Computed values

The (111) surface of Sc11Nb3O24 (space group P1, #1) was studied in r2SCAN, where its surface energy γ equals 0.93 J/m^2.